{"compound": "Au2NiIn", "space_group": "#139", "method": "RPA@r2SCAN", "remark": "doubtful: it includes the strain energy of another functional's geometry", "formation energy per atom [eV/atom]": -0.07}
{"compound": "BaMg2O3", "space_group": "#71", "system": "-2.25% (010) biaxial strain", "method": "MACE-MPA-0 (machine-learned potential)", "mean atomic volume [Å3/atom]": 13.3}
{"compound": "BSeF", "space_group": "R3m", "method": "rev-vdW-DF2", "electron effective mass [mₑ]": 0.40}
{"compound": "K2Ca2SbBi", "space_group": "#99", "method": "r2SCAN", "electron effective mass [mₑ]": 0.23}